Formula  Space group  Case  lab value  Functional  Remark  Result
CaPd₂Si₂ (calcium palladium silicide)  I4/mmm  neutral Pd-site vacancy, 25-atom cell, μ_i = μ_i(pure element)  -  PBE  doubtful: it includes the strain energy of another functional's geometry  defect formation energy 1.89 eV
CaPd₂P₂ (calcium palladium phosphide)  I4/mmm  neutral Pd-site vacancy, 25-atom cell, μ_i = μ_i(pure element)  -  vdW-DF-cx  doubtful: it includes the strain energy of another functional's geometry  defect formation energy 1.00 eV
Co₂InSb (cobalt indium antimonide)  P2₁  (100) slab, 14.8 Å thick film  -  PBEsol  -  mean distance to the nearest neighbour 2.498 Å; distance between the film's outermost nuclei 14.79 Å; shortest distance between two atoms 2.286 Å
Ba2TiPbO6  Fm-3m  -  -  HSE06  -  theoretical widest gap near the Fermi level 2.896 eV; theoretical gap between filled and empty levels 2.896 eV
zirconium titanate (ZrTiO₄)  C2/m  (110) slab, 10.9 Å thick film  -  SevenNet-0+D3(BJ) (machine-learned potential)  -  surface energy 0.82 J/m2
HfTiVN₃ (hafnium titanium vanadium nitride)  P3m1  -  -  PET-MAD-S 1.6 (machine-learned potential)  -  elastic constant C44 178.2 GPa; Poisson's ratio (Hill average) 0.253
In3Al3AsSb5  Pm  neutral As-on-Sb antisite (site 4 of 5), 24-atom cell, from the pure elements  -  PBEsol  -  defect formation energy -0.30 eV
ZrTaIr₂Si₂ (zirconium tantalum iridium silicide)  Pmn2₁  neutral Zr-site vacancy, supercell of 24 atoms  -  r²SCAN  -  mean outward shift of the defect site's first shell of neighbours -0.053 Å; largest shift of a host atom 0.212 Å
TiMoS4  P-6m2  neutral S vacancy (next to 3 Mo), 24-atom cell, from the pure elements  -  PET-OMAD-S (machine-learned potential)  doubtful: it includes the strain energy of another functional's geometry  defect formation energy 3.28 eV
phenacite-type germanium nitride  -  -  -  PBE  -  theoretical smallest direct gap 1.940 eV
wurtzite CuI  P63mc  -  CuI (zincblende, F-43m): band gap 3.1 eV  HSE06  -  theoretical smallest direct gap 2.599 eV
bcc Fe  Im-3m  (110) surface, 13.8 Å film  -  PBE  -  net moment 2.31 μB/atom
SiSn  P-6m2  -  -  PET-OMAD-S (machine-learned potential)  -  energy of formation 0.12 eV/atom
Ga₂AlAs₃ (gallium aluminum arsenide)  Imm2  (100) slab, 4.0 Å thick film  -  PBEsol  -  surface energy 0.60 J/m2
lead(II) oxide (PbO)  Pmn2₁  -  -  r2SCAN+D3(BJ)  doubtful  mean electron mass 0.30 m_e
L21 NbNi₂Al  -  Zr at the Nb position, site fraction 1/8  -  PET-OMat-S (machine-learned potential)  -  substitution energy -0.82 eV
zinc-blende aluminum arsenide  F-43m  neutral As-site vacancy, supercell of 32 atoms  -  PBE  -  mean outward shift of the defect site's first shell of neighbours -0.222 Å; largest shift of a host atom 0.222 Å
Al₃AsSb₂  P3m1  neutral Al-site vacancy (site 4 of 6), 36-atom cell, μ_i = μ_i(pure element)  -  PBEsol  doubtful  defect formation energy 2.11 eV
A15 Nb₃Ga  Pm-3n  Sn at the Ga position, site fraction 1/8  -  PBE  -  density of states within about 0.4 eV of the Fermi level 1.260 states/eV per atom
rock-salt indium nitride  -  -  -  r²SCAN  doubtful: the average over energy may be far from the value at the Fermi level itself, and can even change the other way  density of states within about 0.4 eV of the Fermi level 0.076 states/eV per atom
Be₃La₂As₃P  Amm2  -  -  PBE  -  volume 23.8 Å³/atom
HfSSe  P3m1  Bi at the S position, +1.5% biaxial strain in the (0001) plane, 1/9 doping  -  PET-OMat-S+D3(BJ) (machine-learned potential)  -  substitution energy 3.52 eV
2H-WSSe  -  sheet, 3 monolayers  -  vdW-DF-cx  doubtful  ionization energy 4.06 eV
CoP  Pnma  Cu substituting for Co, 1 in 16  -  LAK  -  density of states within about 0.4 eV of the Fermi level 0.463 states/eV per atom